Formula & Space group & Case & Method & Computed E_gap [eV] & experiment \\
\hline
rhombohedral CoNiCu2 & R3m, No. 160 & - & DFT-HSE06 & 0.0 & - \\
VNi2Al & P4/mmm & (110) surface, 9.3 Å film & DFT (LDA) & 0.0 & bulk VNi2Al (Heusler, Fm-3m): band gap 0 eV (a metal, no gap) \\
tetragonal RbLiZnSe2 & I-4m2, No. 119 & - & vdW-DF-C09 & 1.9 & - \\
NbAu4 & - & thin (0001)-oriented layer, about 12 Å thick ({111} on the underlying cubic axes), with Hg for the outermost Au & HSEsol & 0.0 & - \\
rhombohedral CaLa2P & R-3m, No. 166 & - & HISS+SOC & 0.0 & - \\
Ru2Co3 & - & thin (001)-oriented layer, about 13 Å thick ({110} on the underlying cubic axes) & v2-sregTM & 0.0 & - \\
monoclinic TiMnS4 & P2/m, No. 10 & two-dimensional structure, 1 layer & DFT-HSE06 & 0.3 & - \\
LuScCl4Br2 & C2 & - & DFT (LDA) & 3.2 & - \\
diyttrium carbide & - & thin (001)-oriented layer, about 8 Å thick, with Lu for the outermost Y & DFT-HSE06 & 0.0 & - \\
tetragonal BaZn2InSn & P4/nmm, No. 129 & - & HISS & 0.0 & - \\
hexagonal Ag3Zn3Al & P63/m, No. 176 & (0001) face, 11.1 Å film & DFT-HSE06 & 0.0 & - \\
orthorhombic KTlSe3 & Cmc21, No. 36 & - & r2SCAN+SOC & 0.6 & - \\